First-principles data

| Crystal | Symmetry | Theory | Result |
|---|---|---|---|
| BaAu6Al | P4/mmm | r2SCAN meta-GGA | electrons per atom (filled shells, Ba 5p) 6.0; band centre from the Fermi level (filled shells, Ba 5p) -13.67 eV; electrons per atom (filled shells, Au 5d) 9.7; band centre from the Fermi level (filled shells, Au 5d) -4.51 eV; electrons per atom (filled shells, Al 3p) 2.5; band centre from the Fermi level (filled shells, Al 3p) -4.29 eV |
| triclinic Na3MgHP2O8 | P-1, #2 | r2SCAN meta-GGA | gap slope with pressure 81.5 meV/GPa; calculated gap slope with log volume -6.41 eV; calculated least direct gap slope with log volume -6.41 eV; hydrostatic bulk modulus 78.6 GPa |
| tetragonal Pd4CuInP | P4/mmm, #123 | r2SCAN meta-GGA | volume 15.2 Å³/atom |
| monoclinic Rb3Y2PuTe6 | C2/m, #12 | r2SCAN+rVV10 shifted to the HSE06 gap | calculated onset above band gap 0.36 eV; onset of direct absorption at 10 per μm 3.25 eV; direct absorption at 589 nm 0.00 per μm; efficiency of an ideal solar cell 0.5 μm thick by direct absorption 10.3 % |
| orthorhombic SrLaAu | Cmcm, #63 | r2SCAN meta-GGA | resistivity times mean free path along worst axis 27.5 ×10⁻¹⁶ Ω m² |
| Ag3PdCl6F2 | C2/m | r2SCAN meta-GGA | site moments (F) 0.09 μB |
| rhombohedral TaSb3S8 | R-3m, #166 | r2SCAN+rVV10 | nearest neighbours (Ta–S) 2.46 Å; nearest neighbours (Sb–S) 2.63 Å |
| β-CaB4O7 | - | r2SCAN meta-GGA | gap slope with pressure 32.2 meV/GPa; calculated gap slope with log volume -4.62 eV; calculated least direct gap slope with log volume -3.90 eV; hydrostatic bulk modulus 144 GPa |
| triclinic Ag2AsCl5 | P1, #1 | HSE06 hybrid DFT | calculated band gap 3.02 eV |
| trigonal CsCdAsCl6 | P312, #149 | r2SCAN + SOC | valence spin splitting 1 meV; conduction spin splitting 160 meV |
| YCo2P2 | I4/mmm | r2SCAN meta-GGA | nearest neighbours (Co–P) 2.23 Å; nearest neighbours (Y–P) 2.97 Å |
| Ta4SnB3 | P63/mmc | r2SCAN meta-GGA | formation energy -0.58 eV/atom |
| monoclinic W2Co3Rh3 | Pm, #6 | r2SCAN meta-GGA | mean Bader charge (W) 0.93 e; mean Bader charge (Co) -0.01 e; mean Bader charge (Rh) -0.61 e |
| Li6SeBr2Cl2 | C2/m | r2SCAN shifted to the HSE06 gap | refractive index at 589 nm (along b) 1.71; refractive index at 589 nm (at 3° from a) 1.71; refractive index at 589 nm (nearly perpendicular to the ab plane) 1.72 |
| Cs2Ca2BiAs | P4mm | r2SCAN + SOC | valence spin splitting 0.00 meV; conduction spin splitting 0.00 meV; conduction spin splitting coefficient α 0.14 eV Å |
| hexagonal KSr(CO3)F | P-6m2, #187 | r2SCAN + SOC | valence spin splitting 0.00 meV; conduction spin splitting 0.00 meV |